Computed values

Crystal  Symmetry  Method  Excess of the least direct gap over the band gap by DD-r2SCANH [eV]
Na3PSe4  P-42_1c, no. 114  DD-r2SCANH with spin-orbit coupling  0.00
BeP2O6  C2/c, no. 15  DD-r2SCANH  0.00